Computed values

crystal; case; theory; EA [eV]
W3MoS8; sheet, -2% uniaxial strain in its plane, at right angles to a shortest lattice vector; PBEsol; 3.9
MoS2; sheet, -1.5% uniaxial strain along a shortest lattice vector; PBEsol; 4.0